Computed values

Sc2PbSnO6 (R3), +3% biaxial strain in the (0001) plane by SevenNet-l3i5 (machine-learned potential) => min. optical phonon freq. at Γ (imag. as negative) 68.60 cm⁻¹
MgScZnGa (Pmmm) by PBEsol => density of states within about 0.2 eV of the Fermi energy 0.364 states/eV per atom, average Fermi velocity 6.677 10⁵ m/s, Voigt–Reuss–Hill shear modulus 44.60 GPa, E_Hill 110.8 GPa, Poisson's ratio (Hill) 0.243, longitudinal sound speed in the polycrystalline material 5.229 km/s
LaHfAs (P4/nmm) by HSE06 => density of states within about 0.2 eV of the Fermi energy 0.567 states/eV per atom, Voigt–Reuss–Hill shear modulus 41.97 GPa, E_Hill 108.2 GPa, elastic stiffness constant C11 135.2 GPa, elastic stiffness constant C12 76.91 GPa, elastic stiffness constant C13 49.86 GPa
InB3As2Sb2 (C2) by PBEsol => Voigt–Reuss–Hill shear modulus 62.98 GPa, E_Hill 153.9 GPa, maximum zone-centre phonon frequency ω_max of the modelled cell 596.8 cm⁻¹, Poisson's ratio (Hill) 0.222, HV (empirical estimate) 9.510 GPa, longitudinal sound speed in the polycrystalline material 5.433 km/s
Hf5W (P4/mmm) by PET-OMat-S (machine-learned potential) => Voigt–Reuss–Hill shear modulus 29.52 GPa, E_Hill 80.45 GPa, elastic stiffness constant C11 150.7 GPa, elastic stiffness constant C12 72.93 GPa, elastic stiffness constant C13 81.69 GPa, elastic stiffness constant C33 112.9 GPa
Sr2SnO4 (P2_1/m) by r2SCAN => average Sn-site bond length (4 nearest neighbors) 1.960 Å
ordered Ti0.75Zr0.25 (P-6m2), on the lattice of Sc3Zr by PBEsol+DMFT => computed band gap 0.00 eV [experimental value: unstrained Ti0.75Zr0.25 (alloy, α (hcp), P63/mmc): band gap = 0 eV (a metal, no gap)]
NaCdPO4 (I-4) by DSH => computed band gap 7.63 eV
In2AlGaAs2Sb2 (Pm) by r2SCAN => min. optical phonon freq. at Γ (imag. as negative) 44.43 cm⁻¹
ordered Ta0.5Nb0.5N (Pmm2) by r2SCAN (remark: doubtful: two programs disagree under PBEsol) => formation energy -1.30 eV/atom
Na3Ir3SeS5 (Cm) by PET-OMAD-S (machine-learned potential) => Voigt–Reuss–Hill shear modulus 36.50 GPa, E_Hill 92.98 GPa, maximum zone-centre phonon frequency ω_max of the modelled cell 353.6 cm⁻¹, E_mix (ref. NaIrS2 and NaIrSe2, both R-3m) 6.232 meV atom⁻¹, Poisson's ratio (Hill) 0.274, longitudinal sound speed in the polycrystalline material 4.138 km/s
CsCdTlCl6 (P312) by r2SCAN => min. optical phonon freq. at Γ (imag. as negative) 44.62 cm⁻¹, mean electronic dielectric constant ε∞ 2.759, mean long-wavelength refractive index 1.661